compound  symmetry  case  method  remark  result
orthorhombic (Pca2_1) Hf₀.₅Zr₀.₅O₂(001) ferroelectric capacitor with Mo(110) electrodes at zero bias  -  8 cation planes thick, ordered alloy, bcc Mo strained to fit the film, abrupt single-domain model, polarization counted from cubic fluorite, with 1 O removed for each outermost cation at its top interface, polarized away from the top interface  r²SCAN+rVV10  not checked against measurements  mid-film out-of-plane polarization as a fraction of the bulk value 104 %
*CH₃OH → *CH₂OH + *H on Ir(111) predosed with fluorine to 13.6 atoms nm⁻²  -  1.03 nm² cell  optB88-vdW//rev-vdW-DF2  the same calculation in rev-vdW-DF2 missed its lab check on clean surfaces' barriers  activation barrier relative to the adsorbed reactant 0.78 eV; transition-state energy relative to the separately adsorbed products 0.66 eV; transition-state energy relative to that on the clean surface, both referenced to the gas phase -1.35 eV
amorphous Al₂O₃ surface bearing 7.2 OH groups per nm²  -  reaction O-[C3H9Si]* + MoO2Cl2 → O-MoOCl2(O[C3H9Si])* at a full inhibitor layer of hexamethyldisilazane (bound by SiMe3(NHSiMe3) + H* → SiC3H9* + SiC3H11N; 2.7 per nm²), 1.11 nm² cell, gas at 10 Pa  transition-state theory on rev-vdW-DF2//r²SCAN+rVV10  not checked against measurements; one patch of a glass that a learned potential made; the product can fall back, so it assumes a further step that takes 1 s; the slab has a lower form; with estimated vibrations  log10 of net reaction events per site per second at 250 °C, disregarding competing reactions -11.3; log10 of net reaction events per site per second at 400 °C, disregarding competing reactions -11.7; log10 of net reaction events per site per second at 550 °C, disregarding competing reactions -12.0
AlAs  F-43m  Frank partial of interstitial type, Burgers vector 1/3⟨111⟩, line along ⟨110⟩, fault plane (111), lowest core structure found, dipole array with cores 19 Å apart  DFT-r2SCAN  not checked against measurements  minimum relative change in atomic Voronoi volume at the As core, relative to bulk -11.6 %; max. ΔV/V_bulk of the atomic Voronoi cells at the As core 11.8 %